Simulation summary

r2SCAN+rVV10 run on cubic intermetallic Li₃Pb (Fm-3m), (110) slab finished: electron work function = 3.84 eV
r²SCAN run on Ag3AuCd (P21/m), (112) surface finished: electron work function = 4.38 eV
r²SCAN run on hexagonal magnesium iron aluminum silicide (Mg₃FeAl₉Si₅) (P-62m), (10-10) slab, spin-restricted finished: electron work function = 3.87 eV
r²SCAN run on cubic yttrium iridium boride (Y₂Ir₆B) (Fm-3m), (311) slab finished: electron work function = 4.22 eV
r²SCAN run on rhombohedral manganese rhodium germanide (MnRh₄Ge₂) (R-3m), (01-18) slab finished: electron work function = 4.59 eV
r2SCAN+rVV10 run on Sb5Se (Imm2), (110) surface finished: electron work function = 4.32 eV
GGA-PBEsol run on tetragonal Mo5Si3 (I4/mcm), (321) surface finished: electron work function = 4.46 eV
r2SCAN+rVV10 run on rhombohedral molybdenum selenide (Mo₃Se₄) (R-3), (3-1-21) slab finished: electron work function = 5.36 eV
r²SCAN run on orthorhombic magnesium cobalt silicide (MgCoSi₂) (Cmcm), (111) slab, spin-restricted finished: electron work function = 4.15 eV
r²SCAN run on Al2AsSe (P4/mmm), (110) surface finished: electron work function = 3.73 eV
r2SCAN+rVV10 run on monoclinic strontium niobium molybdenum oxide (Sr₂NbMoO₆) (C2/m), (111) slab finished: electron work function = 3.19 eV
r²SCAN run on monoclinic iron platinum antimonide (FePtSb₄) (P2₁/c), (010) slab finished: electron work function = 4.81 eV
r²SCAN run on Zr3CuS (Cmcm), (110) surface finished: electron work function = 3.32 eV
r²SCAN run on tetragonal intermetallic Co₂Al (P4/mmm), (103) slab finished: electron work function = 4.85 eV
r²SCAN run on tetragonal niobium silicide (Nb₅Si₃) (I4/mcm), (102) slab finished: electron work function = 4.14 eV
r2SCAN+rVV10 run on rhombohedral Ge₅Te₆ (R-3m), (0001) slab finished: electron work function = 4.96 eV
r²SCAN run on hexagonal MnAs, (10-10) slab finished: electron work function = 4.86 eV
r²SCAN run on orthorhombic intermetallic CeMg₂Rh (Cmcm), (130) slab finished: electron work function = 2.73 eV
GGA-PBEsol run on tetragonal cerium boride (CeB₄) (P4/mbm), (221) slab finished: electron work function = 3.65 eV
r2SCAN+rVV10 run on rhombohedral intermetallic Ta₆W (R-3), (11-20) slab finished: electron work function = 4.29 eV
r²SCAN run on tetragonal Ta₄GeB (P4/mcc), (101) slab finished: electron work function = 3.73 eV
r²SCAN run on monoclinic zirconium copper silicide (Zr₂CuSi₂) (C2/m), (20-1) slab finished: electron work function = 3.23 eV
r²SCAN run on orthorhombic silver antimonide (Ag₃Sb) (Pmmn), (012) slab finished: electron work function = 4.24 eV
r²SCAN run on Pr2HgSi2 (P4/mbm), (301) surface finished: electron work function = 3.34 eV